First-principles data

At the DFT-PBEsol level, a sheet of GeBiInSe4 (remark: doubtful) shows an electron affinity of 5.68 eV.
According to DFT (LDA), SnGe3S4 in Cm, no. 8 has an energy of formation of -0.47 eV per atom.
At the SCAN level, MnI2 in C2/m, no. 12 shows a largest spin moment on one atom of 4.452 μB. Experiment gives MnI2 (trigonal, P-3m1) an ordered moment of 4.6 μB (for Mn, 1.3 K).
According to DFT-PBEsol, CrMoN2 in Cm (+2.4% biaxial strain in the (100) plane) has a mean in-plane stress, positive in tension of 16.21 GPa.
At the DFT-PBEsol level, Cd2SeTe in P-4m2 shows an energy relative to the R3m structure of -3.81 meV/atom.
According to DFT-PBE, Pb5STe4 in I4/mmm, no. 139 (-1.5% axial strain in the [100] direction) has a volume of 33.6 Å³ per atom.
At the PBE+D3(BJ) level, ScBP2 in P3m1, no. 156 shows an energy of formation of -0.45 eV per atom.
According to PET-OMAD-S (machine-learned potential), HfZr2TiSi4 in Pm, no. 6 (-1% isotropic strain within the (001) plane) has an energy relative to the unstrained cell of 3.174 meV/atom and a mean in-plane stress, positive in tension of -3.135 GPa.
At the HSE03 level, CuInSn2O6 in Amm2 shows a net moment of 0.00 μB per atom.
At the LDA (VWN) level, Pd2In3 in P-3m1, no. 164 shows a density of states within about 0.2 eV of the Fermi level of 0.291 states/eV per atom.
According to DFT-PBE, LaCeH6 in R-3m, no. 166 has a net moment of 0.13 μB per atom.
At the DFT (LDA) level, AuScO2 in P63/mmc, no. 194 shows a calculated band gap of 1.84 eV.